{"compound": "the aqueous cleavage of the Si-N bond of Si(OPO(OH)2)(OH)2-NHSiH3 (a cluster model of nitride in phosphoric acid) by H3PO4 with H3O⁺", "system": "3 further explicit waters, etchant at 1 mol/L, its parts already together, associative path", "method": "r2SCAN-D4/SMD//B3LYP-D4", "remark": "this method missed its lab check; the change with temperature is unreliable; ωB97M-V's Si-N barriers are far below those from measured etch rates", "log10 k (Eyring, per bond, k in s⁻¹, 80 °C, 1 M preassociated etchant)": 9.1, "log10 k (Eyring, per bond, k in s⁻¹, 160 °C, 1 M preassociated etchant)": 8.6}
{"compound": "GaN(0001) with 75% of the surface Ga atoms terminated by NH2 and 25% by NH3, after adsorption of 3.8 HCl/nm²", "system": "1.05 nm² cell", "method": "r2SCAN+rVV10", "remark": "a rebuilt layer, which a real surface needn't reach; the polar slab has an unscreened field", "average Bader charge on added H atoms coordinated to 1 N [e]": 0.42, "mean H-N bond length for added H bonded to 1 N [Å]": 1.033}